First-principles data

Compound	Functional	Result
variant 2 of the Ru (10$\bar{1}$3) GB	LDA (CP2K, unrelaxed, basis: double-ζ polarised, mesh ang: 28, reach ang: 12, transmission mesh ang: 130)	specific GB resistivity γ 0.512 fΩ m²
O$_{ads}$ on Co(0001) (O$_2$ dose 30 L, dosing temperature 200 K)	r²SCAN (VASP)	adsorption energy of the last O atoms added -2.35 eV; mean E$_{ad}$ of atomic oxygen -2.58 eV
substitutional B on Si site 1 of plane 5, with 4 Si nearest neighbors, in sample 5 of an amorphous Ti$_{0.50}$Si$_{0.50}$ contact to Si	r²SCAN (VASP, relaxed, k points: 4)	segregation energy relative to the bulk -0.61 eV; n-SBH change 0.870 eV; dopant-induced volume change ΔV -10.8 Å3
O-doped Mo Σ3(110) twist GB (interstitial site 1)	r²SCAN (our DFT code, on a learned potential's structure, coarse mesh)	ΔE$_{seg}$ per defect -1.47 eV
tin impurity replacing the silicon atom at site 2 (surrounded by 4 Si) in atomic layer 4 of sample 3 of an amorphous Ti$_{0.33}$(Si,Ge)0.67 contact to Si$_{0.5}$Ge$_{0.5}$	r²SCAN	dopant-induced volume change ΔV 7.59 Å3; energy retained once the dopant has been removed 0.00012 eV; magnitude of the irreversible volume change left after dopant removal 0.13 Å3
SiH(OH) insertion step at the H$_3$C–SiH$_3$ bond	CCSD(T) at the basis limit	ΔE‡_ins 89.51 kJ/mol; ΔE$_{rxn}$ -175.28 kJ/mol; S–T splitting of the inserting fragment 169.08 kJ/mol
oxygen on a monolayer of Rh on Ru(0001), after 10 L of O2 at 450 K	kinetic Monte Carlo on the mean of r²SCAN and BEEF-vdW	oxygen coverage 0.33 ML
substitutional In on Si site 1 of plane 4, with 4 Si nearest neighbors, in sample 11 of an amorphous Ti$_{0.50}$Si$_{0.50}$ contact to Si	HSE06+SOC	segregation energy relative to the bulk -0.95 eV; n-SBH change 0.456 eV
CHCl insertion step at the H$_3$Si–SiH$_3$ bond	CCSD(T) at the basis limit	ΔE‡_ins 4.06 kJ/mol; ΔE$_{rxn}$ -383.92 kJ/mol; S–T splitting of the inserting fragment 30.59 kJ/mol
O$_2$ on (111)-oriented palladium with an oxygen adlayer of 1/4 monolayer	the mean of r²SCAN and BEEF-vdW	E$_a$ for O$_2$ dissociation 0.75 eV; dissociative ΔE$_{ads}$ of O$_2$ -0.91 eV; electron work function prior to the arrival of O$_2$ 5.92 eV
oxygen on a monolayer of Ir on Ir on Rh(111) at -3.7% strain	HSE06 (VASP, free layers: 2, k points: 12, layers: 4)	E$_{ads}$(O) at 1/4 ML -1.53 eV; work function at 1/4 ML relative to the clean surface 0.65 eV
O/Ag(111) (ε = +1%)	the mean of r²SCAN and BEEF-vdW	E$_{ads}$(O) at 1/4 ML -0.40 eV; differential O adsorption energy from 1/4 to 1/2 ML 0.54 eV; differential O adsorption energy from 1/2 to 1 ML 1.56 eV; work function at 1/4 ML relative to the clean surface 1.17 eV; perpendicular stretch frequency ν$_⊥$ of O adatoms at 1/4 ML 355 cm^-1; energy of interchanging the first and second layers of the O-covered surface 0.00 eV/atom